Computed values

1. Zn5Ni12La2 in R32, rhombohedral: DFT (r2SCAN) calculated density 8.53 g/cm3, signed distance to the hull of all other phases (positive above) 22 meV atom⁻¹, cohesive energy per atom 3.98 eV/atom, Fermi-level density of states 0.67 per eV per atom
2. NiBaKO3 in P21/m, monoclinic: r2SCAN+U calculated minimum direct band gap 1.80 eV
3. Bi5TlSr2 in I4/mmm, tetragonal: DFT (r2SCAN) heat of formation -0.4 eV/atom
4. Cr4Mn3CeO12 in Im-3, cubic: r2SCAN+U calculated density 5.75 g/cm3, signed distance to the hull of all other phases (positive above) 5 meV atom⁻¹
5. Co3TmB2 in P6/mmm, hexagonal: DFT (r2SCAN) (remark: 4f moments left out) energy difference ΔE = E(AFM) − E(FM) with both states in the same structure -8.8 meV per magnetic atom, change in E_AFM − E_FM per 1% volume expansion -0.43 meV per magnetic atom, ratio of local moment magnitudes in the ferromagnetic state to those in the antiferromagnetic state 0.78, volume expansion with ferromagnetically aligned spins relative to antiferromagnetically aligned spins -0.15 %
6. SnBaF4 in P21/c, monoclinic: DFT (r2SCAN) heat of formation -3.3 eV/atom
7. laitakarite (Bi4Se3): DFT-PBE calculated density 7.99 g/cm3, signed distance to the hull of all other phases (positive above) 7 meV atom⁻¹, cohesive energy per atom 2.84 eV/atom, Fermi-level density of states 0.086 per eV per atom
8. OsRuTi2 in Fm-3m, cubic: DFT (r2SCAN) magnetic moment per atom 0.0 μB per atom
9. TbKSe2 in R-3m, rhombohedral: DFT-PBE calculated density 4.97 g/cm3, signed distance to the hull of all other phases (positive above) -168 meV atom⁻¹
10. RuNa3O4 in C2/m, monoclinic: DFT (r2SCAN) V/N 12 Å³/atom
11. ThAsS in P4/nmm, tetragonal: DFT-PBE heat of formation -1.6 eV/atom
12. Zr4C3O in Pm-3m, cubic: DFT (r2SCAN) magnetic moment per atom 0.0 μB per atom